First-principles data

compound, space group, system, theory, remark, substitution energy [eV]
Cd₅Se₃Te₄Zn₂, P1, "Al substituting for Cd (site 5 of 5), substitution level 1/10", r²SCAN, -, 0.8
strontium copper oxide (Sr₂CuO₃), Immm, "Pb substituting for Sr, substitution level 1/10", HSE06, doubtful: it includes the strain energy of another functional's geometry, 4.1
magnesium nickel oxide (Mg₂NiO₄), Imma, "Au substituting for Ni, substitution level 1/8", r²SCAN, doubtful, 2.8
stannite Ag₂S₄SnZn, -, "Pt substituting for Sn, substitution level 1/4", PET-OMat-S (machine-learned potential), -, 2.1
GeInS₃, -, "Cd substituting for In in a sheet, substitution level 1/8", TM, doubtful: it includes the strain energy of another functional's geometry, 1.3
La₂O₇Sn₂ pyrochlore, -, "Cu substituting for Sn, substitution level 1/8", BEEF-vdW, doubtful: it includes the strain energy of another functional's geometry, 5.8
barium lanthanum ruthenium oxide (Ba₂LaRuO₆), R-3, "Lu substituting for Ba, substitution level 1/6", r²SCAN, not the ground state; doubtful, -0.8
U-V compound UV₂, Fd-3m, "Lu substituting for U, substitution level 1/8", PBEsol, -, 0.6
AsCu₃SSe₃, Cm, "Ge substituting for As, substitution level 1/4", LDA, doubtful: it includes the strain energy of another functional's geometry, -1.0
Ag₂GeHgS₄, I-42m, "Se substituting for S, substitution level 1/16", GAM, doubtful: it includes the strain energy of another functional's geometry, 0.1
Ni3Sn-type InTi₃, -, "Mn substituting for Ti, substitution level 1/18", LDA, doubtful: it includes the strain energy of another functional's geometry, 1.5
Ti-Nb-Mo compound TiNb₂Mo, Fm-3m, "W substituting for Nb, substitution level 1/32", PET-OMat-S (machine-learned potential), -, 0.0
rubidium chloride (RbCl₂), I4/mmm, "S substituting for Cl (6-fold site), substitution level 1/20", SevenNet-l3i5 (machine-learned potential), -, 1.7
hafnium zirconium titanium nitride (HfZrTi₂N₄), P4/mmm, "Mo substituting for Ti, substitution level 1/8", vdW-DF-C09, doubtful: it includes the strain energy of another functional's geometry, 3.0
pyrite-type N₂Pd, Pa-3, "As substituting for Pd, substitution level 1/16", PBEsol, doubtful, 1.3
cubic InP, F-43m, "Ir substituting for In, substitution level 1/16", r²SCAN, -, 1.9